Simulation summary

LiPr2(CN2)2F3 (C2/c), 300 K by r2SCAN => lattice heat conductivity 2.3 W/m-K, isotopically pure lattice thermal conductivity 2.4 W/m-K, polycrystalline lattice thermal conductivity (100 nm grain size) 2.0 W/m-K, phonon thermal diffusivity 0.94 mm²/s, CV/V 2.50 MJ/(m³ K), anharmonic phonon linewidth as a percentage of phonon frequency (weighted by heat capacity) 4.2
HfVO4 (C2/m), at 600 K by r2SCAN+U => κL,a 3.4 W/m-K, b-axis lattice thermal conductivity 4.8 W/m-K, lattice thermal conductivity along the c axis 3.1 W/m-K